Simulation summary

With TASK on r2SCAN+rVV10 geometries, we obtain for 2H-WS₂ (space group P63/mmc) with Ti replacing 4.17% of the W atoms (7.7×10²⁰ cm⁻³) (bulk layered structure, periodically repeated neutral impurities, r2SCAN+rVV10 lattice of the pure host, spin-orbit coupling not included) (remark: not checked against measurements; its carriers just fill a band of the ordered array, and might be free in a random alloy) a shift of the valence band edge on doping (aligned at the host's cores) of 0.181 eV, a spectral weight kept by the valence band edge of 88 %, a share of the valence band edge on Ti of 5.9 %, a shift of the conduction band edge on doping (aligned at the host's cores) of 0.056 eV, a spectral weight kept by the conduction band edge of 95 % and a share of the conduction band edge on Ti of 0.7 %. Calculations on the Ti(CH₃)Cl₃* → Ti(CH₂)Cl₃* + H* step on Si-terminated C54-TiSi₂(111) at an H precoverage of 17.6 nm⁻² (slab cell with a surface area of 1.36 nm²) with harmonic transition-state theory on rev-vdW-DF2 (remark: this method missed its lab check on clean surfaces' barriers; the layer has a lower arrangement that the search missed; the surface itself rearranges; the layer rearranges into a higher form than its reference, and a lower one may exist; the search may have missed a lower arrangement of the layer; may include a further rebuilding of the surface; may be too fast, as any rise to the separated fragments isn't counted) yield a log10 of the reaction probability per collision from the gas (300 °C, if the layer doesn't block it) of -12.5. Calculations on the Al knock-on in Al1 F3 (α-AlF₃ structure, struck atom bonded to 6 F, 176-atom cell, T = 0 K, recoil along [1 -0.81 -0.19 0.09] (four-index hexagonal axes), 38° off the nearest bond vector, passing 1.0 Å from the F atom 3.4 Å ahead, one 42.8 eV recoil run) with r2SCAN molecular dynamics yield a kinetic energy of the struck atom (at 404.63 fs) of 0.08 eV. Calculations on F at an O vacancy near the interface of HfO₂/SiO₂ on Si(001) (structural model 2) (top interface SiO₂/Si(001), no. 1, 0.0 Å on the Si side) with HISS (remark: one site in one model; the same calculation in HSE06 missed its lab check) yield a transition level above valence band of Si (+1/-1) of 1.13 eV. Calculations on an ordered monolayer of the aminosilane C12H29NSi (O-H* + R-SiMe2(NMe2) → O-SiMe2R* + HNMe2, R = octyl) on hydroxylated wurtzite ZnO(0001), with 5.6 bridging OH per nm² (Γ = 2.22 molecules nm⁻², 2/cell) with optB88-vdW on rev-vdW-DF2 geometries (remark: not checked against measurements; the polar slab has an unscreened field) yield a reaction energy per molecule (from the uncoated surface and the gas, negative if favourable) of -1.64 eV. Calculations on Si(CH₃)(OH)₂–CH₃ + F⁻(aq) (Si–C cleavage, low-k OSG cluster model) (explicit solvation by 3 further H2O, 1 mol dm⁻³ etchant, by an associative mechanism) with DLPNO-CCSD(T)/CBS//B3LYP-D4 plus ωB97M-V/SMD solvation (remark: this method missed its lab check; the change with temperature is unreliable) yield a log10 of the Eyring rate per bond in s⁻¹ (80 °C, 1 mol/L of etchant) of -13.7. With LAK on r2SCAN geometries, we obtain for a Ga atom (bonded to 4 O; 3.34 Å from the defect) at an O vacancy (charge +2; the missing O was bonded to 2 Ga and 1 Zn; nearest metals Ga at 2.7 Å, Ga at 3.2 Å, Ga at 3.3 Å, Zn at 3.4 Å and Ga at 3.5 Å) in amorphous Ga-Zn mixed oxide with a molar Ga-to-Zn ratio of 1:1 (remark: such values missed their lab check; a learned potential made the glass; includes a lasting rearrangement of the glass) a quadrupole coupling C_Q of ⁷¹Ga of 25.4 MHz. Calculations on a C atom (bonded to 3 H and N; one of 6 alike) of intact adsorbed SiMe(NMe2)3 on Cu(111) (clean surface) (surface coverage 1.14 nm⁻²) with PBEsol ΔSCF on r2SCAN+rVV10 geometries (remark: its lab check passed, but had no case like this; the hole is probably overscreened in this small cell) yield a core-level C 1s binding energy (from the Fermi level, calibrated to one measured line) of 285.74 eV.